| crystal | case | functional | remark | energy of the transition state less that on the clean surface, both relative to the gas [eV] |
|---|---|---|---|---|
| SiH$_{3}$Cl(ads) → SiH$_{3}$(ads) + Cl(ads) on iPr-dad-precovered (0.6 nm⁻²) Ni/Si-terminated NiSi(111) | 1.54 nm² cell, iPr-dad: 1,4-diisopropyl-1,4-diazabutadiene | r2SCAN+rVV10//rev-vdW-DF2 | the same calculation in rev-vdW-DF2 missed its lab check on clean surfaces' barriers; the clean surface was searched harder than the layer; the saddle is mainly another motion than the bond's breaking; the clean surface's cell may differ in width; further bonds break past the saddle | -0.35 |
| the reaction SiH3N(CH3)2* → N(CH3)2* + SiH3* on Co/Si-terminated CoSi(100) precovered with 13.7 Si per nm² | 1.17 nm² cell | RPBE//rev-vdW-DF2 | it binds differently on the clean surface | 0.20 |
| the reaction Ir(EtCp)(cod)* → Ir(EtCp)* + cod* on Ir(111) precovered with 0.6 (EtCp) per nm² | 1.61 nm² cell, cod: 1,5-cyclooctadiene | RPBE//rev-vdW-DF2 | a lower path, on which other bonds change too, may exist; DFT didn't follow the whole path; it binds differently on the clean surface; the clean surface's value is doubtful | -0.21 |
| the reaction CH3CH2OH* → CH3CH2O* + H* on Ru(0001) precovered with 3.1 Me-amd per nm² | 1.59 nm² cell, Me-amd: N,N'-dimethylacetamidinate | optB88-vdW//rev-vdW-DF2 | the same calculation in rev-vdW-DF2 missed its lab check on clean surfaces' barriers; it binds differently on the clean surface; the clean surface's cell may differ in width | 0.35 |